Computed values

Experiment gives undoped BaGe2 (orthorhombic, Pnma) a band gap of 1.0 eV. DFT-HSE06 predicts that a substitutional potassium impurity at the barium site (K_Ba) (9-fold site) in orthorhombic barium digermanide (1-in-16 replacement) has a computed widest gap near the Fermi level of 0.990 eV and a computed gap between filled and empty levels of 0.000 eV.

r2SCAN+rVV10 gives neutral Mn on the Y site in MnCrY<sub>2</sub>O<sub>6</sub> (P2<sub>1</sub>/c) (40-atom cell, from the pure elements) (remark: not the ground state; doubtful: it includes the strain energy of another functional's geometry) a formation energy of 5.5 eV.

HSEsol predicts that PbTe₂ (Pa-3) has a computed smallest direct gap of 1.077 eV.

TM gives the (100) surface of BaAuGe2 (Cmcm) (11.8 Å film) (remark: doubtful: it includes the strain energy of another functional's geometry) a surface energy of 0.9 J/m2.

TM predicts that a sheet of Lu2CCl2 (R-3m) (2 layers) has a hole mass (harmonic mean over directions) of 0.741 m_e.

DFT-HSE06 predicts that the (10-10) Cs₃Cl₂Br surface (P-3m1) (12.8 Å thin film) has an electron affinity of 1.5 eV.

DFT-r2SCAN gives the (101) surface of Ta5Ga3 (I4/mcm) (11.3 Å film) a density of states within about 0.2 eV of the Fermi level of 0.752 states/eV per atom.

DFT-r2SCAN predicts that the (010) Ti₅ZrC₆ surface (C2/m) (4.6 Å thin film) has a density of states within about 0.2 eV of the Fermi level of 0.525 states/eV per atom.

DFT-PBEsol gives the (010) Ag₃Au₂ surface (Immm) (8.2 Å thin film) a work function of 4.6 eV.

DFT-HSE06 predicts that CoTi₃Zr₃Se₂ (P-62m) has a formation energy of -0.8 eV/atom.

DFT-HSE06 predicts that a substitutional silver impurity at the ruthenium site (Ag_Ru) in Co₃RuLa₂ (P6₃/mmc) (1-in-6 replacement) has a density of states within about 0.4 eV of the Fermi level of 0.576 states/eV per atom.

PBEsol+SOC gives the (110) Ta₂TiTe₄ surface (C2/m) (3.5 Å thin film) a surface energy of 0.9 J/m2.

PBEsol+DMFT predicts that a substitutional titanium impurity at the cadmium site (Ti_Cd) in rock-salt cadmium monosulfide (Fm-3m) (1-in-27 replacement) has a largest lasting moment of a d shell in the paramagnet of 0.997 μB and a largest instantaneous moment of a d shell of 1.435 μB.

PET-OMat-S (machine-learned potential) gives the (100) surface of CoNiCu (P4/nmm) (3.7 Å film) a surface energy of 2.2 J/m2.

DFT-HSE06 predicts that a neutral vacancy on the aluminum sublattice (V_Al) in Ta₂AlLaO₈ (Cm) (vs. pure elements, 48 atoms/cell) has a formation energy of 9.6 eV.

r2SCAN+SOC predicts that a substitutional mercury impurity at the zinc site (Hg_Zn) in ZnPt₆Sc (P4/mmm) (1-in-4 replacement) has a substitution energy of 1.5 eV.

WC predicts that a substitutional oxygen impurity at the carbon site (O_C) in AuMnY₂C (P4/mmm) (1-in-6 replacement) has a density of states within about 0.4 eV of the Fermi level of 0.643 states/eV per atom, a net spin moment of the cell of 0.001 μB and a largest spin moment on one atom of 3.112 μB.

DFT-PBEsol gives Al₇Cu₂Ni₃Co₂ (Amm2) a density of states within about 0.4 eV of the Fermi level of 0.392 states/eV per atom.

DFT-r2SCAN predicts that the (010) Zn₄Ca₃ surface (Immm) (11.1 Å thin film) has a density of states within about 0.2 eV of the Fermi level of 0.658 states/eV per atom.

LDA+U predicts that a sheet of PbMnBr4 (P2/m) (3 layers) has an electron affinity of 4.1 eV.

DFT-HSE06 predicts that the (110) surface of FeCoPt4Ni4 (P4mm) (7.5 Å film) has a work function of 4.7 eV.

In experiments on undoped InS (orthorhombic, Pnnm), the band gap is 1.9 eV. DFT-HSE06 predicts that a substitutional iridium impurity at the sulfur site (Ir_S) in indium(II) sulfide (Pnnm) (1-in-16 replacement) has a computed widest gap near the Fermi level of 1.508 eV and a computed gap between filled and empty levels of 0.000 eV.

DFT-PBEsol predicts that CmCl₃ (P6₃/m) has a formation energy of -2.3 eV/atom.

MACE-MPA-0 (machine-learned potential) gives Pb₆STe₄Se (Cm) a formation energy of -0.5 eV/atom.